DFT results

compound & symmetry & system & functional & remark & result & experimental value \\
\hline
monoclinic strontium barium lead sulfide (Sr$_2$BaPbS$_4$) & P2/m & - & DFT-LDA & - & average electron effective mass 0.43 m_0 & - \\
triclinic W$_2$O$_2$I$_5$Br$_3$ & P1 & - & r²SCAN & doubtful: it includes the strain energy of another functional's geometry & enthalpy of mixing ΔH$_{mix}$ from the I4 end members WOBr$_4$ and WOI$_4$ 2.744 meV per atom & - \\
Ag2Sc2S3Se & C2 & -2% biaxial strain in the (001) plane & r²SCAN & - & minimum optical phonon frequency ω$_{min}$ at the Γ point (imaginary modes negative) 20.85 1/cm; average ε$_∞$ 6.090; isotropically averaged refractive index n(λ → ∞) 2.468 & - \\
orthorhombic Zr$_3$HfCN$_2$ & Imm2 & on the lattice of HfNb3CN2 & GGA-PBEsol & - & N(E) within ~0.2 eV of E$_F$ 0.607 states/eV per atom & - \\
beta-ZrSi & - & +2% biaxial strain in the (010) plane & GGA-PBEsol & without LO-TO splitting & highest-frequency Γ mode without LO–TO splitting 375 1/cm & - \\
Br2 Cl4 Mo1 Rb2 & I4/mmm, no. 139 & on the lattice of Cs2MoCl4Br2 & r²SCAN & - & mean nearest-neighbor separation 2.725 angstrom; mean bond length between the Rb site and its 12 nearest neighbours 3.748 angstrom & - \\
tetragonal palladium tin silicide (Pd$_5$SnSi) & P4/mmm & - & HISS & - & volume per atom 15 Å3/atom & - \\
rhombohedral Al$_2$In$_3$AsSb$_4$ & R3m & at 4.5 GPa & DFT-LDA & - & volume per atom 28 Å3/atom & - \\
BeCd2S2Se & I-4m2 & - & PET-OMAD-S (machine-learned potential) & - & second-order elastic constant C$_{44}$ 16.87 GPa; Voigt-Reuss-Hill Poisson ratio ν$_{VRH}$ 0.369; longitudinal wave velocity of the polycrystalline aggregate 4.340 km s⁻¹; transverse wave speed c$_T$ in a polycrystalline solid 1.980 km s⁻¹; θ$_D$ from elastic constants 238.2 K & - \\
tetragonal magnesium calcium telluride (MgCaTe$_2$) & P4/mmm & - & r2SCAN+SOC & - & formation energy from the elements -1.4 eV/atom & - \\
1T-TaTe$_2$ & P$\bar{3}$m1 & - & vdW-DF-C09 & without LO-TO splitting & highest-frequency Γ mode without LO–TO splitting 217 1/cm & - \\
Pb3O4 & Pbam & +1.5% uniaxial strain along [010] & r²SCAN & - & static ε$_r$ 24 & unstrained Pb3O4 (P42/mbc): static permittivity = 17.8 \\
monoclinic Bi$_2$Si$_2$O$_7$ & C2/m & at 12 GPa & HSE & - & calculated E$_{gap}$ 4.1 eV & - \\
orthorhombic Mo$_4$Rh$_3$Pt intermetallic & Fmm2 & - & GGA-PBEsol & - & minimum optical phonon frequency ω$_{min}$ at the Γ point (imaginary modes negative) 104.1 1/cm; EPC constant λ 0.375; mean free path l$_e$ of conduction electrons at room temperature 8.226 nm & - \\
A15 SnTa$_3$ & - & -3.6% biaxial strain in the (001) plane & PET-OMat-S (machine-learned potential) & - & energy difference ΔE with respect to the unstrained lattice 45.66 meV per atom; average of the two in-plane principal stresses (tension taken as positive) -12.47 GPa & - \\
Cs2SeI4 & I4/mmm & -1.5% biaxial strain in the (001) plane & r2SCAN+D4 & - & energy difference ΔE with respect to the unstrained lattice 1.087 meV per atom; average of the two in-plane principal stresses (tension taken as positive) -0.234 GPa & - \\
CuAu I & - & - & WC & - & N(E) within ~0.2 eV of E$_F$ 0.291 states/eV per atom & - \\
CuNiP & F-43m & - & HSE12s & - & N(E) within ~0.2 eV of E$_F$ 0.400 states/eV per atom; average v$_F$ 9.368 10⁵ m/s & - \\
rhombohedral calcium iron hafnium oxide (CaFe$_2$HfO$_6$) & R3 & - & HSE & not the ground state & calculated E$_{gap}$ 2.9 eV & - \\
rhombohedral zinc aluminum bismuth oxide (Zn$_2$AlBiO$_6$) & R3 & - & GGA-PBEsol & doubtful & static ε$_r$ 18 & - \\
hexagonal AgYZn$_4$ intermetallic & P6/mmm & - & HSE & - & N(E) within ~0.2 eV of E$_F$ 0.316 states/eV per atom & - \\
CsAgPo & P4/nmm & - & WC & - & volume per atom 36 Å3/atom & - \\
monoclinic ZnMgSi$_2$Sb$_2$P$_2$ & C2 & - & HSE & - & formation energy from the elements -0.2 eV/atom & - \\
LaYCN2O2 & P3m1 & at 15 GPa & GGA-PBEsol & - & calculated E$_{gap}$ 3.9 eV & - \\